Computed values

1. bare Pt(111) surface, surface Pt atom (bonded to 9 Pt, and to N of the adsorbate; 0.2 Å above the adsorbate-free surface's top heavy atom; one of 2 alike) beside the adsorbed product of the step Ti(NMe2)4 → Ti(NMe2)3* + NMe2*, coverage 0.94 per nm²: RPBE ΔSCF on r2SCAN+rVV10 geometries (remark: its lab check passed, but had no case like this; the program warned about the relaxation's electronic state; the product may have lower forms) Pt 4f7/2 core-level binding energy (CLBE, Fermi-level reference, aligned to one measured peak) 71.16 eV, Pt 4f7/2 binding energy shift relative to the substrate peak 0.10 eV